Simulation summary

PBEsol, quasi-harmonic to first order run on calcite-type ScBO3 (R-3c) finished: average linear thermal expansion coefficient at 300 K (PBEsol) = 5.2 10⁻⁶/K, DFT-PBEsol average linear TEC in the range 300–1000 K = 6.6 10⁻⁶/K, GGA-PBEsol mean Grüneisen coefficient at 300 K = 0.94, coefficient of linear thermal expansion parallel to the a axis at 300 K calculated with PBEsol = 2.0 10⁻⁶/K, CTE along b at 300 K (PBEsol) = 2.0 10⁻⁶/K, PBEsol linear thermal expansion coefficient along the c axis at 300 K = 11.5 10⁻⁶/K; vs observed: linear thermal expansion coefficient = 9.72 10⁻⁶/K (calcite type, along c, 298 K), linear thermal expansion coefficient = 1.24 10⁻⁶/K (calcite type, in the basal plane, 298 K)
PBEsol, quasi-harmonic to first order run on EuTiNb2N4 (P-3m1) finished: average linear thermal expansion coefficient at 300 K (PBEsol) = 6.4 10⁻⁶/K, DFT-PBEsol average linear TEC in the range 300–1000 K = 7.7 10⁻⁶/K, GGA-PBEsol mean Grüneisen coefficient at 300 K = 1.72
PBEsol, quasi-harmonic to first order run on LuScO3 (Pnma) finished: average linear thermal expansion coefficient at 300 K (PBEsol) = 6.5 10⁻⁶/K, DFT-PBEsol average linear TEC in the range 300–1000 K = 7.8 10⁻⁶/K, GGA-PBEsol mean Grüneisen coefficient at 300 K = 1.18, αV BT (300 K, PBEsol) = 3.30 MPa/K
PBEsol, quasi-harmonic to first order run on Sc6Ni16Si7 (Fm-3m) finished: average linear thermal expansion coefficient at 300 K (PBEsol) = 10.5 10⁻⁶/K, DFT-PBEsol average linear TEC in the range 300–1000 K = 11.5 10⁻⁶/K, GGA-PBEsol mean Grüneisen coefficient at 300 K = 1.78, αV BT (300 K, PBEsol) = 5.39 MPa/K
PBEsol, quasi-harmonic to first order run on Ba2B7O8N3 (C2) finished: average linear thermal expansion coefficient at 300 K (PBEsol) = 9.2 10⁻⁶/K, DFT-PBEsol average linear TEC in the range 300–1000 K = 10.3 10⁻⁶/K, GGA-PBEsol mean Grüneisen coefficient at 300 K = 0.65
PBEsol, quasi-harmonic to first order run on Rh2Sb (Fm-3m) finished: average linear thermal expansion coefficient at 300 K (PBEsol) = 7.5 10⁻⁶/K, DFT-PBEsol average linear TEC in the range 300–1000 K = 7.9 10⁻⁶/K, GGA-PBEsol mean Grüneisen coefficient at 300 K = 1.80, αV BT (300 K, PBEsol) = 4.00 MPa/K
PBEsol, quasi-harmonic to first order run on SrSO4 (P6222) finished: average linear thermal expansion coefficient at 300 K (PBEsol) = 8.3 10⁻⁶/K, DFT-PBEsol average linear TEC in the range 300–1000 K = 9.5 10⁻⁶/K, GGA-PBEsol mean Grüneisen coefficient at 300 K = 0.77
PBEsol, quasi-harmonic to first order run on Ca3WO6 (R-3) finished: average linear thermal expansion coefficient at 300 K (PBEsol) = 8.6 10⁻⁶/K, DFT-PBEsol average linear TEC in the range 300–1000 K = 10.1 10⁻⁶/K, GGA-PBEsol mean Grüneisen coefficient at 300 K = 1.23
PBEsol, quasi-harmonic to first order run on Rb2Lu3AuO6 (R-3m) finished: average linear thermal expansion coefficient at 300 K (PBEsol) = 10.6 10⁻⁶/K, DFT-PBEsol average linear TEC in the range 300–1000 K = 11.6 10⁻⁶/K, GGA-PBEsol mean Grüneisen coefficient at 300 K = 1.38
PBEsol, quasi-harmonic to first order run on RbMoRe2As3 (P21/m) finished: average linear thermal expansion coefficient at 300 K (PBEsol) = 18.6 10⁻⁶/K, GGA-PBEsol mean Grüneisen coefficient at 300 K = 0.65, αV BT (300 K, PBEsol) = 1.06 MPa/K
PBEsol, quasi-harmonic to first order run on YRh2Ge2 (I4/mmm) finished: average linear thermal expansion coefficient at 300 K (PBEsol) = 9.5 10⁻⁶/K, DFT-PBEsol average linear TEC in the range 300–1000 K = 10.1 10⁻⁶/K, GGA-PBEsol mean Grüneisen coefficient at 300 K = 1.82
PBEsol, quasi-harmonic to first order run on Li11Sr2N5 (Cmmm) finished: average linear thermal expansion coefficient at 300 K (PBEsol) = 12.7 10⁻⁶/K, DFT-PBEsol average linear TEC in the range 300–1000 K = 16.1 10⁻⁶/K, GGA-PBEsol mean Grüneisen coefficient at 300 K = 0.84, αV BT (300 K, PBEsol) = 2.02 MPa/K